SiO<sub>2</sub>(101) (α-cristobalite, single SiOH: 4.9 nm⁻²), Si atom (in Cl2HSi; bonded to H and 2 Cl, and to O of the surface) of the adsorbed product of the step O-H* + SiHCl3 → O-SiHCl2* + HCl, coverage 0.61 per nm² / r2SCAN ΔSCF on r2SCAN+rVV10 geometries (remark: not checked against measurements; the product may have lower forms) / Si 2p3/2 core-level binding energy shift ΔE<sub>B</sub> referenced to Si coordinated by H and 3 Cl in the free SiHCl<sub>3</sub> molecule -0.23 eV / initial-state part of the Si 2p3/2 shift (relative to Si bonded to H and 3 Cl in gaseous SiHCl3) 0.25 eV / final-state (screening) part of the Si 2p3/2 shift (relative to Si bonded to H and 3 Cl in gaseous SiHCl3) -0.48 eV